DFT results

tetragonal ammonium dihydrogen phosphate (space group I-42d); DFT-r2SCAN; number of electrons in occupied 2p states per O atom 5.0; occupied O 2p band centre relative to the VBM -2.43 eV
triclinic thallium sulfide Tl3S5 (space group P-1); r2SCAN+rVV10; number of electrons in occupied 6s states per Tl atom 1.9; occupied Tl 6s band centre relative to the VBM -5.05 eV; number of electrons in occupied 6p states per Tl atom 0.9; number of electrons in occupied 3p states per S atom 4.2; occupied S 3p band centre relative to the VBM -3.82 eV
orthorhombic magnesium manganese aluminum sulfide MgMnAlS4 (space group Imma); DFT-r2SCAN; number of electrons in occupied 3d states per Mn atom 5.2; centroid of the occupied Mn 3d PDOS (E_F = 0) -3.62 eV; number of electrons in occupied 3p states per Al atom 1.7; number of electrons in occupied 3p states per S atom 4.9; centroid of the occupied S 3p PDOS (E_F = 0) -3.40 eV
orthorhombic Na3Li2AlSi2O8 (space group Cmce); DFT-r2SCAN; number of electrons in occupied 3p states per Al atom 0.7; occupied Al 3p band centre relative to the VBM -4.04 eV; number of electrons in occupied 3p states per Si atom 0.9; occupied Si 3p band centre relative to the VBM -3.63 eV; number of electrons in occupied 2p states per O atom 5.3; occupied O 2p band centre relative to the VBM -2.16 eV
tetragonal Cu2Au5Ga intermetallic (space group I4/mmm); DFT-r2SCAN; number of electrons in occupied 3d states per Cu atom 9.8; centroid of the occupied Cu 3d PDOS (E_F = 0) -2.49 eV; number of electrons in occupied 5d states per Au atom 9.7; centroid of the occupied Au 5d PDOS (E_F = 0) -4.78 eV; number of electrons in occupied 4s states per Ga atom 1.5; centroid of the occupied Ga 4s PDOS (E_F = 0) -6.60 eV
Hf6RuTe2 (space group P-62m); DFT-r2SCAN; number of electrons in occupied 5p states per Te atom 4.1; centroid of the occupied Te 5p PDOS (E_F = 0) -5.47 eV
monoclinic C18H10F2N2O4 (space group P21/c); r2SCAN+rVV10; number of electrons in occupied 2p states per C atom 2.5; occupied C 2p band centre relative to the VBM -5.30 eV; number of electrons in occupied 1s states per H atom 0.6; occupied H 1s band centre relative to the VBM -6.01 eV; number of electrons in occupied 2p states per O atom 4.6; occupied O 2p band centre relative to the VBM -4.48 eV
monoclinic Hf3BSe3 (space group P21/m); DFT-r2SCAN; number of electrons in occupied 5d states per Hf atom 2.8; number of electrons in occupied 2p states per B atom 2.7; centroid of the occupied B 2p PDOS (E_F = 0) -2.19 eV; number of electrons in occupied 4p states per Se atom 4.5; centroid of the occupied Se 4p PDOS (E_F = 0) -3.35 eV
monoclinic C9H6BrNO (space group C2/c); r2SCAN+rVV10; number of electrons in occupied 2p states per C atom 2.7; occupied C 2p band centre relative to the VBM -5.41 eV; number of electrons in occupied 1s states per H atom 0.7; occupied H 1s band centre relative to the VBM -6.58 eV; number of electrons in occupied 2p states per O atom 4.7; occupied O 2p band centre relative to the VBM -4.97 eV
triclinic AgSO4·H2O (space group P-1); DFT-r2SCAN; number of electrons in occupied 4d states per Ag atom 9.4; occupied Ag 4d band centre relative to the VBM -2.65 eV; number of electrons in occupied 1s states per H atom 0.3; occupied H 1s band centre relative to the VBM -7.53 eV; number of electrons in occupied 3p states per S atom 1.2; occupied S 3p band centre relative to the VBM -6.56 eV
triclinic Cu9O2(PO4)4(OH)2 (space group P-1); r2SCAN+U; number of electrons in occupied 2p states per O atom 5.1; occupied O 2p band centre relative to the VBM -3.50 eV
tetragonal Mg4P2O (space group I4/mmm); DFT-r2SCAN; number of electrons in occupied 3p states per P atom 5.0; occupied P 3p band centre relative to the VBM -1.87 eV; number of electrons in occupied 2p states per O atom 5.5; occupied O 2p band centre relative to the VBM -5.12 eV
monoclinic Na3Gd(BO3)2 (space group P21/c); DFT-r2SCAN; number of electrons in occupied 5d states per Gd atom 1.2; occupied Gd 5d band centre relative to the VBM -2.93 eV; number of electrons in occupied 4f states per Gd atom 7.1; occupied Gd 4f band centre relative to the VBM -2.37 eV; number of electrons in occupied 2p states per B atom 1.1; occupied B 2p band centre relative to the VBM -4.08 eV
monoclinic K4MgZnSn2 intermetallic (space group C2/m); DFT-r2SCAN; number of electrons in occupied 3p states per K atom 6.0; occupied K 3p band centre relative to the VBM -15.28 eV; number of electrons in occupied 3d states per Zn atom 10; occupied Zn 3d band centre relative to the VBM -7.11 eV; number of electrons in occupied 5s states per Sn atom 1.7; occupied Sn 5s band centre relative to the VBM -6.53 eV
monoclinic cerium iron fluoride CeFe2F8 (space group Cm); r2SCAN+U; number of electrons in occupied 5d states per Ce atom 0.9; occupied Ce 5d band centre relative to the VBM -6.20 eV; number of electrons in occupied 4f states per Ce atom 1.1; occupied Ce 4f band centre relative to the VBM -0.37 eV; number of electrons in occupied 3d states per Fe atom 5.8; occupied Fe 3d band centre relative to the VBM -5.92 eV
orthorhombic lanthanum copper germanide La2Cu2Ge3 (space group Cmcm); DFT-r2SCAN; number of electrons in occupied 4s states per Ge atom 1.3; centroid of the occupied Ge 4s PDOS (E_F = 0) -8.82 eV; number of electrons in occupied 4p states per Ge atom 2.9; centroid of the occupied Ge 4p PDOS (E_F = 0) -2.89 eV
AlVF6 (space group R-3); r2SCAN+U; number of electrons in occupied 3p states per Al atom 0.5; occupied Al 3p band centre relative to the VBM -6.26 eV; number of electrons in occupied 3d states per V atom 2.9; occupied V 3d band centre relative to the VBM -2.25 eV; number of electrons in occupied 2p states per F atom 5.6; occupied F 2p band centre relative to the VBM -4.78 eV
orthorhombic RbBBr4 (space group Cmcm); r2SCAN+rVV10; number of electrons in occupied 4p states per Rb atom 6.0; occupied Rb 4p band centre relative to the VBM -9.14 eV; number of electrons in occupied 2p states per B atom 2.2; number of electrons in occupied 4p states per Br atom 5.3; occupied Br 4p band centre relative to the VBM -1.38 eV
hexagonal WMoRh6 intermetallic (space group P-6m2); DFT-r2SCAN; number of electrons in occupied 5d states per W atom 4.7; centroid of the occupied W 5d PDOS (E_F = 0) -3.56 eV; number of electrons in occupied 4d states per Mo atom 5.1; centroid of the occupied Mo 4d PDOS (E_F = 0) -3.35 eV; number of electrons in occupied 4d states per Rh atom 8.2; centroid of the occupied Rh 4d PDOS (E_F = 0) -3.42 eV
AcMoO4Br (space group C2/m); DFT-r2SCAN; number of electrons in occupied 6d states per Ac atom 1.0; occupied Ac 6d band centre relative to the VBM -3.35 eV; number of electrons in occupied 5f states per Ac atom 0.4; occupied Ac 5f band centre relative to the VBM -2.71 eV; number of electrons in occupied 4d states per Mo atom 3.4; occupied Mo 4d band centre relative to the VBM -5.05 eV
rhombohedral Ba(NH3)2Br2 (space group R-3m); r2SCAN+rVV10; number of electrons in occupied 5p states per Ba atom 6.0; occupied Ba 5p band centre relative to the VBM -11.12 eV; number of electrons in occupied 2p states per N atom 4.4; occupied N 2p band centre relative to the VBM -4.33 eV; number of electrons in occupied 1s states per H atom 0.5; occupied H 1s band centre relative to the VBM -6.04 eV
tetragonal SrMg2Pd2 intermetallic (space group I4/mmm); DFT-r2SCAN; number of electrons in occupied 4d states per Pd atom 9.7; centroid of the occupied Pd 4d PDOS (E_F = 0) -2.97 eV
tetragonal Ti8Ni3Pd intermetallic (space group P4/mmm); DFT-r2SCAN; number of electrons in occupied 3d states per Ti atom 2.9; centroid of the occupied Ti 3d PDOS (E_F = 0) -1.56 eV; number of electrons in occupied 3d states per Ni atom 8.8; centroid of the occupied Ni 3d PDOS (E_F = 0) -2.49 eV; number of electrons in occupied 4d states per Pd atom 9.2; centroid of the occupied Pd 4d PDOS (E_F = 0) -4.02 eV
tetragonal Sr2MgPd3Zn4 intermetallic (space group P-4m2); DFT-r2SCAN; number of electrons in occupied 4d states per Pd atom 9.7; centroid of the occupied Pd 4d PDOS (E_F = 0) -3.03 eV; number of electrons in occupied 3d states per Zn atom 10; centroid of the occupied Zn 3d PDOS (E_F = 0) -7.38 eV